[r2SCAN+rVV10 with HSE06 band edges] C2/c Y2MoO6(100) on Fd-3m MgIn2S4(100) (remark: this method missed its lab check): valence band offset ΔE_v (positive if lower in MgIn₂S₄) = -0.50 eV, conduction band offset ΔE_c (positive if lower in MgIn₂S₄) = 0.10 eV
[r²SCAN] HfTiO4 [P1], neutral Ti vacancy, site 1a at 0.0 0.38 0.24, Ti-rich: formation energy of the unrelaxed defect = 17.53 eV, net moment change = 2 μB
[r2SCAN + spin-orbit coupling] FeNi₃Zn₂ [P4/mmm]: m_orb(Fe) for M ∥ c = 0.060 μB, m_L(Fe) with spins along the a direction = 0.049 μB
[r²SCAN] La₂Mg₄NiIr [Amm2], Ir-193 Moessbauer spectrometry: quadrupole splitting ΔE_Q of Ir = 4.98 mm/s, main component V_zz of the EFG tensor at Ir = 28.2 ×10²¹ V/m², asymmetry parameter η of the Ir EFG tensor = 0.97
[r2SCAN+rVV10 with HSE06 band edges] PtSSe on BiTeCl (remark: this method failed a lab check: barrier for holes): valence band offset ΔE_v (positive if lower in PtSSe) = -1.133 eV
[r2SCAN+rVV10] AuSb₂S₂ [P2₁/m], Au-197 Moessbauer spectrometry: quadrupole splitting ΔE_Q of Au = 3.15 mm/s, main component V_zz of the EFG tensor at Au = 29.6 ×10²¹ V/m², asymmetry parameter η of the Au EFG tensor = 0.10
[r2SCAN + spin-orbit coupling] WMo₂S₆ [P3m1] (remark: The undoped crystal's own electrons and holes change the coefficient by 10 μV/K or more up to 10¹⁸ per cm³ at 900 K, and the second set's often at heavier doping and lower temperature too. Those values hang on the gap, and on giving electrons and holes the same relaxation time. r2SCAN usually makes a gap too narrow. HSE06 gives these bands a gap of 1.45 eV): undoped conductivity σ along lattice vector c divided by scattering time τ at 600 K = 8.5e-05 ×10¹⁸ per Ω m s, undoped conductivity σ along lattice vector c divided by scattering time τ at 900 K = 0.0043 ×10¹⁸ per Ω m s
[r²SCAN] ZrRhPtZn [I4̄m2]: main component V_zz of the EFG tensor at Pt = 9.68 ×10²¹ V/m², asymmetry parameter η of the Pt EFG tensor = 0.00
[r2SCAN+rVV10] Sr₂NpTe₄ [Pbam]: band center ε_5f − E_VBM of occupied Np states = -0.71 eV, band center ε_5s − E_VBM of occupied Te states = -9.82 eV
[r2SCAN with HSE06 band edges] Sn₇GeO₁₆ [Immm], Geᵢ, at the chemical potential limit most favorable to the defect (remark: further charges may be stable): formation energy with the Fermi level at midgap = -1.36 eV
[r²SCAN] Ti4FeRh [P4/mmm]: relative change in magnetic moment per unit volumetric strain, (dM/M)/(dV/V) = 19.4, inverse volume compressibility = 140 GPa
[r2SCAN+rVV10] Ba2MgIr [R3m]: volume per atom = 38 A^3/atom
[r2SCAN+rVV10] La₆AuAs₅ [C2/m]: main component V_zz of the EFG tensor at Au = -3.84 ×10²¹ V/m², asymmetry parameter η of the Au EFG tensor = 0.72, size of the Au NMR quadrupolar coupling C_Q = 50.7 MHz, highest nuclear quadrupole resonance frequency of gold = 27.5 MHz
[r²SCAN] Ca₂PtZn [P2₁/m]: main component V_zz of the EFG tensor at Pt = 12.5 ×10²¹ V/m², asymmetry parameter η of the Pt EFG tensor = 0.70
[r2SCAN + spin-orbit coupling] FeCo₁₄Ge [P4/mmm]: m_orb(Fe) for M ∥ c = 0.055 μB, m_L(Fe) with spins along the a direction = 0.058 μB
[r2SCAN+rVV10 with HSE06 band edges] 4H SiC(0001)A/trigonal MgO₂H₂(0001) heterojunction: valence band offset ΔE_v (positive if lower in MgO₂H₂) = -1.26 eV, conduction band offset ΔE_c (positive if lower in MgO₂H₂) = -4.66 eV
[HSE] Ag₃SbSe₂S₂ [C2], Sb_Ag (remark: further charges may be stable; From another starting structure this defect rearranged the whole cell, so a lower form exists, its energies are upper limits, and its levels may be wrong): E(2+/+) - E_VBM = 0.36 eV, E_CBM - E(2+/+) = 0.72 eV, E(+/0) - E_VBM = 0.40 eV, E_CBM - E(+/0) = 0.68 eV
[HSE] monoclinic ZrO₂ [P2₁/c], Ge_Zr–Si_Zr complex (remark: some electrons of Ge_Zr–Si_Zr(-4) may be the host's own; a level of Ge_Zr–Si_Zr may be missing; shallow levels aren't counted): lowest stable charge state = -4 e
[HSE] Y₂WO₆ [P2₁2₁2₁], conduction-band electrons: maximum power factor divided by relaxation time at 300 K = 4.2 ×10¹⁰ W/(m K² s), maximum power factor divided by relaxation time at 600 K = 5.1 ×10¹⁰ W/(m K² s), maximum power factor divided by relaxation time at 900 K = 5.6 ×10¹⁰ W/(m K² s)
[r2SCAN+U+rVV10] Fr₂CoCl₅ [I4mm]: Co magnetic moment = 2.08 μB
[r²SCAN] InIrSe₃ [C2/m], Ir-193 Moessbauer spectrometry: quadrupole splitting ΔE_Q of Ir = -0.90 mm/s, main component V_zz of the EFG tensor at Ir = -5.52 ×10²¹ V/m², asymmetry parameter η of the Ir EFG tensor = 0.61
[r2SCAN + spin-orbit coupling] VCrFe14 [Cmmm]: m_orb(Cr) for M ∥ c = -0.019 μB, m_L(Cr) with spins along the a direction = -0.018 μB
[r²SCAN] SrIrAl [Pbcm], Ir-193 Moessbauer spectrometry: quadrupole splitting ΔE_Q of Ir = 2.63 mm/s, main component V_zz of the EFG tensor at Ir = 16.9 ×10²¹ V/m², asymmetry parameter η of the Ir EFG tensor = 0.21
[HSE06 + spin-orbit coupling] BaSr₂Te₃ [P3̄m1]: Seebeck coefficient α at 900 K without doping = -319 μV K⁻¹
[r2SCAN+rVV10 shifted to the HSE06 gap] Cs₄P₃ [Cmcm]: absorption coefficient at 589 nm from direct transitions = 7.4 per μm
[r2SCAN+rVV10] Ba₂BiInSe₅ [Cmc2₁]: one-dimensional rms displacement of Ba atoms at 298 K = 0.111 Å, one-dimensional rms displacement of Bi atoms at 298 K = 0.109 Å, one-dimensional rms displacement of In atoms at 298 K = 0.112 Å, one-dimensional rms displacement of Se atoms at 298 K = 0.110 Å
[r2SCAN with HSE06 band edges] orthorhombic perovskite YScO₃, Scᵢ, at the chemical potential limit most favorable to the defect: formation energy with the Fermi level at midgap = 1.17 eV
[r2SCAN with HSE06 band edges] Ba2CaUO6 [C2/m], V on U's site, in the growth that favours it most: formation energy with the Fermi level at midgap = 1.49 eV
[r²SCAN] Y₂AuZn₃ [Fmmm], Au-197 Moessbauer spectrometry: quadrupole splitting ΔE_Q of Au = 4.25 mm/s, main component V_zz of the EFG tensor at Au = 40.0 ×10²¹ V/m², asymmetry parameter η of the Au EFG tensor = 0.06
[r2SCAN+U] NbV₃O₈ [Cm]: root mean square displacement (RMSD) of Nb along the crystallographic a axis at 298 K = 0.060 Å, Nb rms displacement from equilibrium along b, ⟨u_b²⟩^(1/2), at 298 K = 0.056 Å, root-mean-square displacement of niobium along the c axis at 298 K = 0.060 Å, root mean square displacement (RMSD) of V along the crystallographic a axis at 298 K = 0.064 Å, V rms displacement from equilibrium along b, ⟨u_b²⟩^(1/2), at 298 K = 0.064 Å, root-mean-square displacement of vanadium along the c axis at 298 K = 0.066 Å
[r2SCAN with HSE06 band edges] SrV₂O₆ [C2/m], Cr_V, at the chemical potential limit most favorable to the defect (remark: The perfect crystal gains by a distortion that a defect or a carrier set off in another calculation, so it is probably unstable at 0 K, and these numbers are for the undistorted form): formation energy with the Fermi level at midgap = 1.47 eV
[HSE] FeAs4 [C2221], interstitial H: E(+/-) - E_VBM = 1.36 eV, E_CBM - E(+/-) = 0.14 eV